With GGA-PBEsol, we obtain for WVC2 (Pmm2) a V/N of 9.7 A^3/atom.
Calculations on InAlO3 (R3m) with HSE06@PBE yield a calculated minimum direct band gap of 4.142 eV.
Calculations on K3TeF (Pm-3m) (-1.2% biaxial strain in the (001) plane) with TASK yield a hole eff. mass (directional harmonic avg.) of 0.952 m_e.
Calculations on a two-dimensional structure of FeBr2 (+2% biaxial strain in its plane) with GGA-PBE yield a work function φ of 5.21 eV.
With GW (G0W0@PBE), we obtain for HfGeSi2O8 (Pm) a calculated minimum direct band gap of 3.969 eV.
Calculations on Ba3TaPb2O9 (P4/mmm) with GGA-PBEsol (remark: doubtful: it includes the strain energy of another functional's geometry) yield a formation energy from the elements of -2.23 eV atom⁻¹.
Calculations on AgCuMn2As2 (P-4m2) (on the lattice of AgCuMn2P2) with GGA-PBEsol yield a mean NN distance of 2.347 angstrom and an average distance from the As site to its first coordination shell of 2.277 angstrom.
With rigid-ion Morse (force field), we obtain for GeSiO4 (P6_3) (remark: doubtful; without LO-TO splitting) a maximum zone-center phonon frequency (no LO-TO splitting) of 1112 cm-1.